First-principles data

Within HSE06 hybrid DFT, the fluorine-iron pair (F$_\text{O}$–Fe$_\text{Ga}$) in beta-Ga$_2$O$_3$ is found to have a pairing energy (Fermi level at the host's own trapped hole's level, positive means attraction) of -0.31 eV, a pairing energy (Fermi level in the middle of the gap, positive means attraction) of 0.01 eV, a pairing energy (Fermi level at the conduction band minimum, positive means attraction) of 0.75 eV and a pairing energy (neutral defects, positive means attraction) of 1.14 eV.